crystal	space group	case	measured	functional	remark	result
BaPd6Sb4	P-6m2	Cd substituting for Sb (9-fold site), 1 in 12	-	DFT (LDA)	doubtful: it includes the strain energy of another functional's geometry	substitution energy 0.73 eV
Mg2BiVO6	Cmcm, #63	Cl at the O position (Cl(O)) (4-fold site), 1/24 substitution	-	DSH	-	computed widest gap near the Fermi level 2.751 eV; computed gap between filled and empty levels 0.193 eV; net spin moment of the cell 1 μB; largest spin moment on one atom 0.483 μB
ST12 germanium(100) slab	-	H-terminated 8.9 Å slab	-	DFT-HSE06	-	ionization energy 5.27 eV
InSn5(010) slab	Cmmm, #65	7.2 Å slab	-	DFT-HSE06	-	work function 4.11 eV
KCrS2 (potassium chromium disulfide)	P-3m1, #164	(11-20) face, 7.2 Å slab	-	HSEsol	-	computed band gap 1.43 eV
Ti4CoPt3Si4	Pm, #6	-	-	DFT-r2SCAN	-	lattice constant a 6.292 Å; lattice constant b 3.750 Å; lattice constant c 7.253 Å
Fe2Hf3Si4(010) slab	C2/m, #12	5.8 Å slab	-	DFT-HSE06	doubtful: it includes the strain energy of another functional's geometry	surface energy 1.50 J/m2
Cs2CaMnF6	Fm-3m, #225	neutral Cs vacancy defect (VCs), 30 atoms per supercell	-	DFT-r2SCAN	-	computed widest gap near the Fermi level 3.376 eV; computed gap between filled and empty levels 0.000 eV
CaAg2In(10-10) slab	P63/mmc, #194	12.3 Å slab	-	r2SCAN+D4	-	surface energy 1.06 J/m2
Sc2MnPt9	P4/mmm, #123	neutral interstitial H (H(i)), vs. pure elements, 24 atoms/cell	-	DFT-r2SCAN	-	formation energy 0.45 eV
Sn3HgMg4S6Te2	I4mm	-	-	DFT-PBEsol	-	density of states within about 0.4 eV of the Fermi level 0.132 states/eV per atom
SrCaAg(001) slab	C2/m, #12	7.2 Å slab	-	r2SCAN+SOC	-	density of states within about 0.2 eV of the Fermi level 0.933 states/eV per atom
BaScCuTe3(010) slab	P21/m, #11	8.5 Å slab	-	DFT-HSE06	-	mean distance to the nearest neighbour 2.781 Å; distance between the film's outermost nuclei 7.321 Å; shortest distance between two atoms 2.551 Å
Mg2ScSn3	Cmmm	-	-	r2SCAN-L	-	density of states within about 0.2 eV of the Fermi level 0.461 states/eV per atom
HCoOCl	P63mc	Fe substituting for Co, 25% Fe	-	DFT-HSE06	-	net spin moment of the cell 13 μB; largest spin moment on one atom 3.704 μB
Ta2AuAl(100) slab	I4/mmm, #139	9.7 Å slab	-	DFT-r2SCAN	-	density of states within about 0.2 eV of the Fermi level 0.651 states/eV per atom
MgYAu2(110) slab	P4/mmm, #123	7.2 Å slab	-	DFT-PBEsol	-	surface energy 0.96 J/m2
Ti4Nb4Ir	I4/mmm, #139	-	-	DFT-PBEsol	without LO-TO splitting	highest zone-center phonon frequency 268 cm-1
CsRb7As2I2	Pm, #6	-	-	DFT-r2SCAN	-	density 2.953 g/cm³; mean distance to the nearest neighbour 3.499 Å; lattice constant a 10.40 Å; lattice constant b 6.137 Å; lattice constant c 10.63 Å; β of the conventional cell 109.9 °
LiBr (lithium bromide)	F-43m, #216	S at the Br position (SBr), 1/27 substitution	undoped LiBr (NaCl structure, Fm-3m): band gap = 7.95 eV	DFT (LDA)	-	computed widest gap near the Fermi level 4.167 eV; computed gap between filled and empty levels 0.000 eV
RbCu2I3(100) slab	Pnma, #62	13.9 Å slab	-	DFT-HSE06	-	surface energy 0.06 J/m2
Be2Si2As3P	Pm, #6	-	-	rSCAN	doubtful	hole mass (harmonic mean over directions) 0.430 m_e
Sn2Ge3C(100) slab	Imm2, #44	3.9 Å slab	-	HISS	-	ionization energy 5.13 eV
CdZn3S3Se	Cm	-	-	Stillinger-Weber (force field)	-	lowest optical phonon at the zone centre (negative if imaginary) 93.56 cm⁻¹